First-principles data

Within rev-vdW-DF2//r2SCAN+rVV10, the etch step (*O)3Si(OH) + HCl(g) + H2O(g) → (*O)3SiCl + H2O(g) + H2O(g) (HCl replacing OH, with H2O as the proton's relay) on a-SiO2 with 4.1 OH/nm² (at a site where one Si atom starts bonded to O at 1.59, O at 1.61, O at 1.64, O at 1.65 Å, 1.45 nm² cell) (remark: not checked against measurements; a proton is already shared or passed in the adsorbed state; one patch of a glass that a learned potential made; one site of one small amorphous model; the surface is metastable, as it has a lower form) is found to have a total co-adsorption energy of the two molecules in the initial state, negative for binding of -1.13 eV.